First-principles data

At the HISS level, tetragonal Pd2AuZn3 in #123 (at 10 GPa) shows a lowest optical phonon at the zone centre (negative if imaginary) of 74.00 cm⁻¹.
At the r2SCAN level, tetragonal PtS (-3% biaxial strain in the (100) plane) shows a lowest optical phonon at the zone centre (negative if imaginary) of 108.3 cm⁻¹.
According to r2SCAN+D3(BJ), monoclinic Sb6S2Se2Te5 in #12 has a lowest optical phonon at the zone centre (negative if imaginary) of -34.11 cm⁻¹.
At the r2SCAN+rVV10 level, r-BN in R3m (at 1.5 GPa) shows a lowest optical phonon at the zone centre (negative if imaginary) of 754.2 cm⁻¹.
According to PET-OMAD-S (machine-learned potential), orthorhombic V5Ag in #65 has a lowest optical phonon at the zone centre (negative if imaginary) of 112.0 cm⁻¹.
According to PBEsol, tetragonal TiInSb in #129 has a lowest optical phonon at the zone centre (negative if imaginary) of 59.27 cm⁻¹, a resistivity from phonons at 300 K (in the basal plane) of 35.34 μΩ cm, a resistivity from phonons at 300 K (along c) of 55.90 μΩ cm, an electron-phonon coupling constant λ of 0.702 and an electrons' mean free path at 300 K of 3.096 nm.
At the r2SCAN level, rhombohedral LuScB2O6 in #148 (+0.5% uniaxial strain along [0001]) shows a lowest optical phonon at the zone centre (negative if imaginary) of 130.0 cm⁻¹.
At the r2SCAN level, tetragonal Cs2Na2SeTe in #99 shows a lowest optical phonon at the zone centre (negative if imaginary) of 44.00 cm⁻¹, a mean electronic relative permittivity of 3.858, a long-wavelength refractive index (mean over directions) of 1.964 and a birefringence (extraordinary less ordinary index) of -0.017.
According to r2SCAN, tetragonal AuGaTe2 in #122 (+2.4% uniaxial strain along [110]) has a lowest optical phonon at the zone centre (negative if imaginary) of 16.66 cm⁻¹.
At the PET-OMat-S (machine-learned potential) level, trigonal ScPd2InGa2 in #164 shows a lowest optical phonon at the zone centre (negative if imaginary) of 57.32 cm⁻¹.
At the PET-OMat-S (machine-learned potential) level, monoclinic Cu2MgSiS3Te in #8 shows a lowest optical phonon at the zone centre (negative if imaginary) of 62.95 cm⁻¹.
According to PBEsol, fluorite-type PtAl2 (+2.4% uniaxial strain along [111], other dimensions held) has a lowest optical phonon at the zone centre (negative if imaginary) of 220.5 cm⁻¹.
According to EAM (force field), orthorhombic Mo2PtCu in #25 has a lowest optical phonon at the zone centre (negative if imaginary) of 55.14 cm⁻¹.
At the PBEsol level, cubic ordered Cd0.25Zn0.75O in #215 shows a lowest optical phonon at the zone centre (negative if imaginary) of 94.39 cm⁻¹, a mean lattice thermal conductivity at 300 K of 16.69 W/(m K) and a mean lattice thermal conductivity at 300 K with a single isotope of each element of 17.87 W/(m K).
At the r2SCAN level, tetragonal Al2TeSe4 in #87 (at 1.5 GPa) shows a lowest optical phonon at the zone centre (negative if imaginary) of 97.23 cm⁻¹, a mean lattice thermal conductivity at 300 K of 5.432 W/(m K), a lattice thermal conductivity across the c axis at 300 K of 4.658 W/(m K), a lattice thermal conductivity along the c axis at 300 K of 6.981 W/(m K) and a mean lattice thermal conductivity at 300 K with a single isotope of each element of 5.598 W/(m K).
According to SevenNet-0 (machine-learned potential), monoclinic ordered Ta0.5Nb0.5W in #10 has a lowest optical phonon at the zone centre (negative if imaginary) of 57.73 cm⁻¹.
At the PET-MAD-S 1.6 (machine-learned potential) level, rhombohedral GaAl6As5Sb2 in #160 shows a lowest optical phonon at the zone centre (negative if imaginary) of 35.32 cm⁻¹, a mean lattice thermal conductivity at 300 K of 27.71 W/(m K), a lattice thermal conductivity across the c axis at 300 K of 33.23 W/(m K), a lattice thermal conductivity along the c axis at 300 K of 16.67 W/(m K) and a mean lattice thermal conductivity at 300 K with a single isotope of each element of 28.04 W/(m K).
At the PBEsol level, orthorhombic CoNi4 in #71 shows a lowest optical phonon at the zone centre (negative if imaginary) of 134.8 cm⁻¹.
According to HSE06, AuBe5-type ZrNi5 in #216 has a lowest optical phonon at the zone centre (negative if imaginary) of 128.2 cm⁻¹.
At the PET-OMat-S (machine-learned potential) level, hexagonal Ta2Sn in #194 (on the lattice of Ta2Al) shows a lowest optical phonon at the zone centre (negative if imaginary) of -112.7 cm⁻¹.
According to MACE-MPA-0 (machine-learned potential), cubic Ce3AlN in #221 has a lowest optical phonon at the zone centre (negative if imaginary) of 62.37 cm⁻¹.
At the r2SCAN level, Sc2InN in R-3m shows a lowest optical phonon at the zone centre (negative if imaginary) of 98.99 cm⁻¹, a resistivity from phonons at 300 K (in the basal plane) of 15.76 μΩ cm, a resistivity from phonons at 300 K (along c) of 43.58 μΩ cm, an electron-phonon coupling constant λ of 0.327 and an electrons' mean free path at 300 K of 7.053 nm.
At the r2SCAN level, monoclinic CsKCd2SPo2 in #8 (+3.6% biaxial strain in the (001) plane) shows a lowest optical phonon at the zone centre (negative if imaginary) of 40.81 cm⁻¹.
According to HSE06+D3(BJ), rhombohedral Ca3Sb2S4Te2 in #166 (+1.5% biaxial strain in the (0001) plane) has a lowest optical phonon at the zone centre (negative if imaginary) of 29.19 cm⁻¹.